Computed values

Crystal  Case  Functional  Remark  Bader charge of the reacting P atom at the transition state [e]  Bader charge of the reacting Ga atom at the transition state [e]  Bader charge of the reacting H atom at the transition state [e]  Bader charge of the reacting C atom at the transition state [e]
otherwise clean GaP(110)  reaction C2H5* + H* → C2H6(g) (recombinative desorption) at two bonded surface atoms (Ga-C2H5 and P-H), 1.25 nm² cell  r²SCAN+rVV10  charges from the smooth valence density  -0.71  0.93  0.03  -0.36